DFT results

Task: estimate the GGA-PBE result for TiAu in Pm3̄m (in the TiZn lattice).
Answer: average nearest-neighbor distance 2.724 Å and average distance from the Au site to its 8 nearest neighbors 2.724 Å